Computed values

cubic SrB6 (strontium boride) (Pm-3m, cubic), uniaxially strained by -2.25% along [110] by AM05 (remark: without LO-TO splitting) => ω_max(Γ) 1252 cm^-1
triclinic ordered MgGeSb0.5P0.5As (P1, triclinic) by SevenNet-0 (machine-learned potential) (remark: without LO-TO splitting) => ω_max(Γ) 334 cm^-1
orthorhombic Nb-V compound Nb11V (Cmmm, orthorhombic) by PET-OMat-S (machine-learned potential) (remark: without LO-TO splitting) => ω_max(Γ) 224 cm^-1
ZrNbGa4 (P6/mmm) by PBEsol (remark: without LO-TO splitting) => ω_max(Γ) 224 cm^-1
tetragonal LaCo2Ge2 (lanthanum cobalt germanide) (I4/mmm, tetragonal) by r2SCAN (remark: without LO-TO splitting) => ω_max(Γ) 283 cm^-1
tetragonal Zr-Co-Ag compound Zr2Co2Ag (P4/mbm, tetragonal) by PET-OMat-S (machine-learned potential) (remark: without LO-TO splitting) => ω_max(Γ) 220 cm^-1
tetragonal MnAgCuCa2O2S2 (I-4m2, tetragonal) by PET-OMat-S (machine-learned potential) (remark: without LO-TO splitting) => ω_max(Γ) 608 cm^-1
cubic La-Mg compound LaMg5 (F-43m, cubic) by PBEsol (remark: without LO-TO splitting) => ω_max(Γ) 332 cm^-1
orthorhombic C2Cl4N3P (Cmcm, orthorhombic), under an applied pressure of 6 GPa by r2SCAN+D3(BJ) (remark: without LO-TO splitting) => ω_max(Γ) 1576 cm^-1
monoclinic VNiSi3 (vanadium nickel silicide) (P2/m, monoclinic) by MACE-MPA-0 (machine-learned potential) (remark: without LO-TO splitting) => ω_max(Γ) 433 cm^-1
TiAl8 (I4/mmm) by optPBE-vdW (remark: without LO-TO splitting) => ω_max(Γ) 279 cm^-1
cubic Mg-Zr-Ir-In compound MgZrIrIn (F-43m, cubic) by SevenNet-0 (machine-learned potential) (remark: without LO-TO splitting) => ω_max(Γ) 236 cm^-1
rhombohedral Cs4CdAs2 (cesium cadmium arsenide) (R-3m, rhombohedral) by PET-OMAD-S+D3(BJ) (machine-learned potential) (remark: without LO-TO splitting) => ω_max(Γ) 267 cm^-1
monoclinic Al5BP6 (C2/m, monoclinic) by SevenNet-0 (machine-learned potential) (remark: without LO-TO splitting) => ω_max(Γ) 387 cm^-1
rhombohedral Sr2AsF (R-3m, rhombohedral) by SevenNet-l3i5 (machine-learned potential) (remark: without LO-TO splitting) => ω_max(Γ) 186 cm^-1
FeNi12Ag3 (P4/mmm) by PBEsol (remark: without LO-TO splitting) => ω_max(Γ) 288 cm^-1